DFT results

PBEsol predicts that a (11-20) film of TiCoAl2 (about 8 Å thick (on the ordered crystal's own axes), with Ge for the outermost Al) has a magnetic moment of 0.27 μB per atom. PBEsol predicts that a (110) thin film of NiCu4 (thickness ≈ 8 Å, indexed as {210} in the underlying cubic cell, Co substituted for the outermost Cu) has a magnetic moment of 0.50 μB per atom. r²SCAN predicts that the (10-11) surface plane of Co (cobalt metal) (P6/mmm) (9.8 Å thin film) has a magnetic moment of 1.83 μB per atom. BEEF-vdW predicts that Ti4Mn4VFe3Al4 (P-43m) (remark: doubtful) has a magnetic moment of 0.77 μB per atom. r²SCAN predicts that the (100) surface of Ba2SrFeO6 (I4/m) (8.8 Å film) has a magnetic moment of 0.40 μB per atom. r²SCAN gives the (11-20) surface of Ni3Cu (R-3m) (6.2 Å film) a magnetic moment of 0.54 μB per atom. r²SCAN gives the PtPd4Ni4(100) surface (I4/mmm) (8.0 Å thin film) a magnetic moment of 0.57 μB per atom. HSE06 gives the Pt5Ni(010) surface (Cmmm) (17.4 Å thin film) a magnetic moment of 0.41 μB per atom.